How well do first-principles methods describe La3Ge2S8I (C2/c)?

Band gap. Calculations give 2.44 eV with r2SCAN+rVV10. In the lab it is 3.1 eV (monoclinic).